an unsupported 10-cation-layer slab model of the rutile (P42/mnm) TiO2 (001) surface (bare surfaces) was studied in r²SCAN+rVV10 (remark: not checked against measurements), where its longitudinal surface stress along the 4.58 Å edge of the surface cell (negative if compressive) equals 1.07 N/m, its surface stress f_⊥ (perpendicular to the 4.58 Å cell edge, positive for tension) equals 1.07 N/m and its absolute in-plane shear surface stress parallel to the 4.58 Å cell edge equals 0.01 N/m.